quartz (silicon dioxide) [P3_221], Ge_Si-F_i associate, charge 0, spin 1/2, about C1 symmetry, nucleus: O with 2 Si at 1.61 Å, 2.75 Å from the atom with the most spin | HSE06 (remark: HSE06, which gave the structure, may spread the hole too far) | net p spin on the atom (in its PAW sphere): 0.012 electrons
underdense amorphous InGaZnO4 of density 5.53 g/cm³, 12 O atoms (those within 4 Å of the defect) at an O vacancy (charge +2; the missing O was bonded to 1 In, 2 Ga and 1 Zn; nearest metals Ga at 2.1 Å, Ga at 2.2 Å, In at 2.5 Å, Zn at 2.8 Å and Ga at 3.7 Å) | r2SCAN (remark: not checked against measurements; a learned potential made the glass; without the cell's charged background, about 0.2 eV higher per unit of positive charge) | mean initial-state O 1s binding-energy shift (relative to the same atoms without the defect): 0.19 eV
c-silicon, C_Si-S_Si associate, charge 0, C3v symmetry, local vibrational mode: the only one, 2-fold degenerate | RPBE at r2SCAN's lattice | harmonic wavenumber (64-site cell, one k-point): 788 cm-1
elementary step CHCHCHCCCO* + * → CHCHCHCC* + CO* on Ru(10-11) | RPBE//rev-vdW-DF2 | activation barrier from the adsorbed reactant: 0.18 eV
gas-phase DEA channel Si(SiH3)Cl3 + e⁻ → SiCl3⁻ + SiH3 | PBE0-D3(BJ)//ωB97X-D3(BJ) (remark: not checked against measurements) | thermochemical threshold energy at 0 K: 0.41 eV
Ge–Si oxidation reaction between HO2⁻ and the GeH(GeH3)(SiH3)–SiH3 molecular cluster model of SiGe in aqueous solution, with 3 extra water molecules treated explicitly, 1 mol L⁻¹ etchant, oxidation via a multistep mechanism | LC-ωPBE-D3(BJ)/SMD//B3LYP-D4 (remark: this method missed its lab check; no saddle was found, so a constrained structure stands in for it) | Gibbs energy of the second transition state relative to the separated reactants (Ge-Si breaks, 25 °C): 43.0 kJ/mol
amorphous In-Zn oxide (In:Zn = 2:1), In atom (bonded to 5 O; to 6 O without the defect; 3.30 Å from the defect) at interstitial H (charge -1; as H on metal; nearest metals Zn at 1.7 Å, In at 2.0 Å, Zn at 2.7 Å, In at 2.8 Å and In at 3.2 Å) | r2SCAN (remark: such values missed their lab check, which had only other elements; a learned potential made the glass; usually not the lowest form at this charge; the sign means little, as η is near 1) | quadrupole coupling C_Q of ¹¹⁵In: 162 MHz | field-gradient asymmetry η: 1
isolated system of one neutral lithium atom and one neutral magnesium atom, lowest-lying state found, measured from the free-atom dissociation limit | scalar-relativistic r2SCAN (remark: not checked against measurements) | interaction energy (0.6 Å apart): 85.66 eV | interaction energy (0.7 Å apart): 52.60 eV | interaction energy (0.8 Å apart): 33.52 eV | interaction energy (0.9 Å apart): 22.35 eV | interaction energy (1 Å apart): 15.65 eV | interaction energy (1.1 Å apart): 11.47 eV
a-InGaZnO (In:Ga:Zn = 4:2:3), O atom (neighbours Ga at 1.83 Å (which has 4 O), In at 2.11 Å (5 O), In at 2.14 Å (5 O)), defect-free, melt-quenched sample 2, broadened by 1 eV, energy scale aligned to the experimental peak of ZnO | r2SCAN with half a core hole (remark: such values missed their lab check; a learned potential made the glass) | onset of the O K-edge absorption (where the cross-section reaches 0.25 Mb): 531.59 eV | centroid of the O K-edge absorption (over 528 to 548 eV): 538.41 eV | peak energy of the O K-edge absorption (1st of 3 peaks): 532.7 eV | peak energy of the O K-edge absorption (2nd of 3 peaks): 534.9 eV | peak energy of the O K-edge absorption (3rd of 3 peaks): 538.6 eV
loss of I⁻ from gaseous AsO2I⁻ to give AsO2 | ωB97M-V//ωB97X-D3(BJ) (remark: not checked against measurements) | dissociation energy at 0 K: 1.59 eV
the reaction Al(CH3)2* + IrCl(CO)3* → Al(CH3)2Cl* + Ir(CO)3* on Al/Ir-terminated IrAl(110) | rev-vdW-DF2 | Ir-Cl distance in the transition state (breaking bond): 2.90 Å | Al-Cl distance in the transition state (forming bond): 2.53 Å | magnitude of the transition state's imaginary frequency (rigid slab): 42 cm-1 | net Bader charge on the adsorbate in the transition state: -0.84 e | zero-point correction to the forward barrier: -0.05 eV
amorphous HfO2 with 6.7 OH/nm², reaction O-H* + Hf(MeCp)2Me(OMe) → O-Hf(MeCp)2(OMe)* + CH4 (Hf(MeCp)2Me(OMe) = methoxo(methyl)bis(methylcyclopentadienyl)hafnium) at a full inhibitor layer of (dimethylamino)trimethylsilane (bound by SiMe3(NMe2) + H* → SiC3H9* + C2H7N; 2.5 per nm²), lateral cell area 1.19 nm², under 10 Pa of gas | transition-state theory on rev-vdW-DF2//r2SCAN+rVV10 (remark: not checked against measurements; a spectator ligand has slipped on or left its metal; one patch of a glass that a learned potential made; with estimated vibrations) | log10 of the rate constant of the reaction from the adsorbed state in s⁻¹ (250 °C): -14.1
H3PO4-mediated Si–O bond hydrolysis in Si(OSiH3)3–OH (SiO2 cluster model) in water, 3 additional explicit H₂O, etchant at 1 mol L⁻¹, associative reaction path | ωB97M-V/SMD//B3LYP-D4 (remark: this method missed its lab check) | Gibbs energy barrier at 25 °C (largest rise from the reactants or any minimum reached first): 79.3 kJ/mol | log10 of the Eyring rate per bond in s⁻¹ (25 °C, 1 mol/L of etchant): -1.1 | log10 of the second-order Eyring rate constant per bond in L mol⁻¹ s⁻¹ (25 °C, dilute limit): -1.1
N-site vacancy defect within a 180° ferroelectric domain wall lying in the (11-20) plane of wurtzite AlN, armchair inversion domain wall, charge state q = +1, areal defect density 1/(107 Å²), flat-wall motion | r2SCAN on r2SCAN+rVV10 geometries (remark: not checked against measurements; uncorrected for its images' field, which can attract the wall) | barrier for the wall to step through the defect (easier direction): 1.838 eV | barrier for the wall to step through the defect (harder direction): 1.838 eV | highest overall climb for the wall to pass the defect (easier direction): 2.280 eV | highest overall climb for the wall to pass the defect (harder direction): 2.305 eV
gas-phase dissociative electron attachment e⁻ + ZrMeCl2 → ZrCl2 + CH3⁻ | r2SCAN-D4//ωB97X-D3(BJ) (remark: not checked against measurements) | thermochemical threshold energy at 0 K: 3.11 eV
perovskite SrTiO3 with 6 Zr for Ti in 8 formula units, one quasi-random cell, stress-free, space group P21 | DD-PBE0 on r2SCAN+rVV10 geometries (remark: not checked against measurements) | theoretical band gap: 4.90 eV
amorphous Al2O3 with 7.2 OH/nm², reaction [C4H9O3P]H* + Ru(EtCp)2 → [C4H9O3P]Ru(EtCp)* + EtCpH (Ru(EtCp)2 = bis(ethylcyclopentadienyl)ruthenium) at a full inhibitor layer of butylphosphonic acid (bound by BuPO3H2 + OH* → PC4H10O3* + H2O; 5.4 per nm²), supercell area of 1.11 nm² | ωB97M-V//r2SCAN+rVV10 (remark: not checked against measurements; one patch of a glass that a learned potential made; the reference layer relaxed to a lower form; the separated products may be too high; the slab has a lower form) | reaction energy (from the separated reactants to the separated products): 2.53 eV
single Sr atom on freestanding pristine monolayer 1T-HfSe2 | r2SCAN+rVV10 (remark: not checked against measurements; may not be converged) | barrier to pass through the sheet from where it lands: 5.37 eV
intermediate of the gas-phase ligand exchange Ni(acac)2 + AlH3 → NiH(acac) + AlH2(acac), triplet, with both the old and the new bonds; acac: acetylacetonate | PBE0-D3(BJ)//ωB97X-D3(BJ) (remark: not checked against measurements; a ground state's spin is unsure) | enthalpy at 298 K relative to the separated reactants: -150.1 kJ/mol
Pca2_1 Hf0.5Zr0.5O2:(Al,Y) with 3.12% Al and 3.12% Y on the cation sublattice and 1.56% charge-compensating V_O on the O sublattice, zero stress, single Hf15Zr15AlYO63 SQS, homogeneous polarization switching via Pbcm, O ions crossing the cation planes | r2SCAN+rVV10 | volume per cation site (at the transition state): 32.86 Å³ | theoretical band gap (at the transition state): 4.05 eV
freestanding (10-10)-oriented film of wurtzite GaN (P63mc, 6 cation layers thick), zero adsorbate coverage | r2SCAN+rVV10 (remark: not checked against measurements) | surface energy (mean of both faces): 2.10 J/m2 | energy relative to the bulk wurtzite (P63mc) phase: 360.2 meV per cation | magnitude of the difference between its faces' vacuum levels: 0.00 eV
clean TiN(100) surface, N atom (bonded to N, and to Ti of the surface) of intact adsorbed N2O, adsorbate coverage of 0.86 per nm² | PBEsol ΔSCF on r2SCAN+rVV10 geometries (remark: its lab check passed, but had no case like this; at best metastable, as a reacted form is lower) | core-level N 1s binding energy (from the Fermi level, calibrated to one measured line): 397.76 eV | core-level N 1s binding-energy shift (relative to the substrate's own line): 0.33 eV
clean monoclinic ZrO2(-111) surface, surface Zr atom (bonded to 6 O, and to N of the adsorbate; 0.8 Å below the adsorbate-free surface's top heavy atom) beside the adsorbed product of the step SiMe3(NMe2) → SiMe3* + NMe2*, adsorbate coverage of 0.75 per nm² | HSE06 ΔSCF on r2SCAN+rVV10 geometries (remark: its lab check passed, but had no case like this; its calibration, in a metal, may not carry over; the product may have lower forms; less sure for a transition metal in a compound) | core-level Zr 3d5/2 binding energy (from the vacuum level of the adsorbate-free surface, calibrated to one measured line): 186.97 eV
gaseous SiH3(OEt), name: ethoxysilane | ωB97X-D3(BJ) | zero-point energy: 2.623 eV
reaction Al(dmap)* → Al* + dmap* on Cu(111), dmap: 1-dimethylamino-2-propoxide | optB88-vdW//rev-vdW-DF2 (remark: the same calculation in rev-vdW-DF2 missed its lab check; the saddle has no imaginary mode on a rigid slab; DFT didn't follow the whole path) | activation barrier from the adsorbed reactant: 2.04 eV
zinc and tungsten co-doped ZrO2, monoclinic P21/c polymorph, 3.12% and 3.12% of cation sites respectively, fully relaxed, single Zr30ZnWO64 SQS | r2SCAN+rVV10 (remark: not checked against measurements) | shortest edge of the pseudocubic cell: 5.116 Å | middle edge of the pseudocubic cell: 5.219 Å | longest edge of the pseudocubic cell: 5.279 Å
bare Pt(111), reaction Ru(dmbd)(CO)3 → Ru(dmbd)(CO)2* + CO* (Ru(dmbd)(CO)3 = tricarbonyl(2,3-dimethylbutadiene)ruthenium), 1.07 nm² cell, gas at 10 Pa | transition-state theory on rev-vdW-DF2//r2SCAN+rVV10 (remark: this method missed its lab check on sticking probabilities; its electronic state is in doubt; the adsorbed molecule has a nearly broken bond) | Arrhenius activation energy of the reaction from the adsorbed state (250 °C): 0.17 eV | log10 of the rate constant of the reaction from the adsorbed state in s⁻¹ (250 °C): 11.3
gas-phase ion-pair formation e⁻ + CF3CF=CHF → CHF=CF⁻ + CF3⁺ + e⁻, parent molecule: (Z)-1,2,3,3,3-pentafluoropropene | r2SCAN-D4//ωB97X-D3(BJ) (remark: not checked against measurements) | thermochemical threshold energy at 0 K: 11.68 eV
non-crystalline In-Ga oxide of metal composition In:Ga = 3:1, O atom (bonded to 4 In; 3.73 Å from the defect) at interstitial H (charge -1; as H on metal; nearest metals In at 1.8 Å, In at 2.0 Å, Ga at 2.8 Å, In at 3.0 Å and Ga at 3.7 Å) | LAK on r2SCAN geometries (remark: such values missed their lab check; a learned potential made the glass; usually not the lowest form at this charge) | quadrupole coupling C_Q of ¹⁷O: -1.49 MHz
polar orthorhombic (Pca21) ZrO2 with Sc on 6.25% of the cation sites and compensating vacancies on 1.56% of the O sites, (111) film at 0% biaxial strain, one quasi-random Zr30Sc2O63 cell, uniform polarization reversal through the tetragonal structure | r2SCAN+rVV10 | volume per cation site (at the transition state): 33.87 Å³ | theoretical band gap (at the transition state): 4.23 eV
(11-21) twin plane in WC-type WC | PBEsol (remark: not checked against measurements) | grain boundary energy: 2.684 J/m²
bixbyite In2O3 [Ia-3], Cr on In's site, C2-symmetric In site, charge +1, 2 unpaired electrons, no free-carrier scattering | r2SCAN + T-matrix and Boltzmann transport (remark: this method missed its lab check on dopants that give free carriers; the defect's scattering is probably a little low; leaves out scattering by the defect's spin or reorientation) | threshold defect concentration (lowering the lattice thermal conductivity at 300 K by 10%): 1.7e+20 cm⁻³